Compound; Symmetry; Functional; Mean distance from the Ni site to its 6 nearest neighbours [Å]
In3NiSn intermetallic; Cm, monoclinic; PBE; 2.631
H2NiO2; C2/m; rVV10; 2.095
CsNiAs2Te7; C2, monoclinic; PBE; 2.625